Within DFT (PBEsol), SrCaGa₂H₂F₈ in I4/mmm (+2% (100) biaxial strain) is found to have a cell volume per atom of 13.6 Å3/atom.
Within DFT-LDA, MnWCoNi in Fmmm (-1.5% biaxial strain in the (001) plane) is found to have a cell volume per atom of 11.0 Å3/atom.
NbZr₃O₈ in I4/mmm was studied in r2SCAN meta-GGA (remark: doubtful), where its D(E) averaged from about 0.4 eV below to about 0.4 eV above EF equals 0.338 states/eV per atom.
Na₂Li₂OSe in R3m (in the unit cell of Na₂Li₂OTe) was studied in HSE06@PBE, where its calculated E_gap equals 2.30 eV.
Within DFT (PBE), BaHfH₆ in R-3m is found to have a formation energy per atom of -0.18 eV/atom.
wurtzite InAs in P63mc was studied in PET-MAD-S 1.6+D3(BJ) (machine-learned potential), where its arithmetic mean of the Voigt and Reuss shear moduli equals 26.20 GPa, its Young's modulus (Voigt–Reuss–Hill average) equals 68.34 GPa, its elastic tensor component C11 equals 95.24 GPa, its elastic tensor component C12 equals 44.37 GPa, its elastic tensor component C13 equals 32.64 GPa and its elastic tensor component C33 equals 114.3 GPa. When InAs (F-43m) is measured, the shear modulus is 28 GPa and the Young's modulus is 74 GPa.
RuCoB in Fmmm was studied in revPBE, where its magnetization M equals 0.51 μ_B/atom.
Zn2SeTe in R-3m was studied in DFT (PBEsol), where its D(E) averaged from about 0.2 eV below to about 0.2 eV above EF equals 0.315 states/eV per atom and its ⟨vF⟩ equals 6.294 10⁵ m/s.